formula & symmetry & system & theory & remark & result \\
\hline
2H-Si & - & (0001) in-plane biaxial strain of -1.5% & EDIP (force field) & - & E$_{strained}$ − E$_{unstrained}$ 6.331 meV per atom; ⟨σ$_{∥}$⟩ (tension positive) -3.433 GPa \\
CsKBr2 & R-3m & at 2 GPa & r2SCAN meta-GGA & without LO-TO splitting & highest phonon wavenumber at q = 0 (without LO–TO splitting) 143 cm-1 \\